DFT results

Co substituting for Si in 4H-silicon carbide (at the h site of the Si sublattice in 4H, -1 charge state, total spin 2, near-Cs symmetry) was studied in HSE06 (remark: the ground state is unsure), where its combined contribution of all carbon atoms to the net spin magnetisation equals 0.93 electrons, its combined contribution of all cobalt atoms to the net spin magnetisation equals 2.84 electrons and its combined contribution of all silicon atoms to the net spin magnetisation equals 0.23 electrons.